First-principles data

Task: estimate the DFT-PBE result for Ti3Mo3Al2C4 in P3m1, no. 156.
Answer: density of states within about 0.4 eV of the Fermi level 0.441 states/eV per atom

Q: What does DFT-r2SCAN give for In3B5N8 in P3m1, no. 156?
A: The density of states within about 0.4 eV of the Fermi level is 0.239 states/eV per atom.

Task: estimate the GFN1-xTB (tight binding) result for WS3 in P6/mmm.
Answer: density of states within about 0.4 eV of the Fermi level 0.304 states/eV per atom

Q: What does DFT-PBE give for Sr2HfRuO6 in P4/mcc, no. 124 ((001) plane strained biaxially by +2.4%, remaining dimensions unchanged) (remark: doubtful)?
A: The density of states within about 0.4 eV of the Fermi level is 0.285 states/eV per atom, the spin polarisation near the Fermi level is -50.52 %, the largest spin moment on one atom is 1.399 μB and the energy relative to the unstrained cell is 15.72 meV/atom.